First-principles data

crystal, system, theory, remark, result
SiO2 on Si(111), Si atom (bonded to 3 O at 1.62 to 1.65 Å and 1 Si at 2.33 Å; 1.5 Å from the defect's centre; 1.7 Å into the amorphous SiO2 from the interface) at an O vacancy (charge 0; 2.5 Å into the amorphous SiO2 from the interface) in a stack, PBEsol ΔSCF on HSE06 geometries, atoms' shifts narrowly missed their lab check; one small model of the interface; the frozen core made Si's shifts 12% too large in test molecules, core-level Si 2p binding-energy shift (relative to the same atom without the defect) -0.59 eV; initial-state part of the Si 2p shift (relative to the same atom without the defect) -0.24 eV; final-state (screening) part of the Si 2p shift (relative to the same atom without the defect) -0.35 eV
SiO2 on the polar faces of 4H-SiC, Si atom (bonded to 4 C at 1.91 to 2.01 Å; 2.8 Å from the defect's centre; 1.1 Å into the 4H-SiC from the interface at the C face (000-1) of 4H-SiC) at an O vacancy (charge 0; 0.7 Å into the amorphous SiO2 from the interface at the C face (000-1) of 4H-SiC) in a stack, HSE06 ΔSCF, atoms' shifts narrowly missed their lab check; one small model of the interface; the frozen core made Si's shifts 12% too large in test molecules, core-level Si 2p binding-energy shift (relative to the mean line inside the 4H-SiC without the defect) 0.73 eV
SiO2 on Si0.75Ge0.25(110) biaxially strained to the Si lattice constant, Si atom (bonded to 4 O at 1.57 to 1.74 Å; 2.3 Å from the defect's centre; 2.3 Å into the amorphous SiO2 from the interface) at interstitial H (charge +1; 1.2 Å into the amorphous SiO2 from the interface) in a stack, HSE06 ΔSCF, atoms' shifts narrowly missed their lab check; one small model of the interface; the frozen core made Si's shifts 12% too large in test molecules, core-level Si 2p binding-energy shift (relative to the same atom without the defect) 1.40 eV